[MACE-MPA-0 (machine-learned potential)] AlCu2Ni (space group I4/mmm) (remark: without LO-TO splitting): highest Γ-point phonon frequency = 283 cm⁻¹
[r²SCAN] Nb2AlLuO8 (space group Cm): ε(0) = 17.3
[r²SCAN] GaRhRuZr (space group F-43m): volume = 15.4 A^3/atom
[DD-RSH-CAM] SrGe2I6 (space group C2/m): theoretical direct band gap = 3.518 eV
[HSE] Cu2ScLa (space group P4/mmm), on the lattice of LaScZn2: density of states N(E) averaged over approximately E_F ± 0.2 eV = 0.711 states/eV per atom, average Fermi velocity = 4.948 10⁵ m/s
[MACE-MPA-0 (machine-learned potential)] AlGa3In2P2As4 (space group P1): enthalpy of formation = -0.34 eV per atom
[RS-DDH] CuCNSe (space group P63mc): theoretical band gap = 3.51 eV
[DFT-LDA] Ga4Te3Se (space group P3m1), +2.25% shear strain between [0001] and [11-20]: E(ε) − E(0) = 0.436 meV/atom, shear stress = 0.219 GPa
[GGA-PBEsol] ZrCaSiGeO7 (space group P1): enthalpy of formation = -2.84 eV per atom
[PET-MAD-S 1.6 (machine-learned potential)] AlGa3AsP3 (space group Pmm2): volume = 20.9 A^3/atom
[PET-MAD-S 1.6+D3(BJ) (machine-learned potential)] Be2Na2AsP (space group C2/m): shear sound speed (polycrystalline) = 3.912 km s⁻¹, Debye temperature (elastic) = 495.9 K
[r²SCAN] Ni4Au (space group R-3m), at 8 GPa: volume = 11.8 A^3/atom